V2C [P-3m1] | DFT (r2SCAN) | magnetic moment per atom 0.00 μ_B/atom
MgHgAuAlO4 [P2/m] | r2SCAN+rVV10 | magnetic moment per atom 0.00 μ_B/atom
NaMgScTeSe2 [R3m] | HSEsol | magnetic moment per atom 0.00 μ_B/atom
Ti3S4 [P-3m1] | rev-vdW-DF2 | magnetic moment per atom 0.00 μ_B/atom